Simulation summary

formula & space group & theory & density [g/cm³] & energy above competing phases [meV/atom] & cohesive energy [eV/atom] & states at Fermi level [per eV per atom] \\
\hline
trigonal C3Nb3Pd4 & No. 143 & r2SCAN & 9.54 & 123 & 6.19 & 0.72 \\
triclinic AsFZr & No. 1 & r2SCAN+rVV10 & 5.88 & 80 & 5.63 & 0.16 \\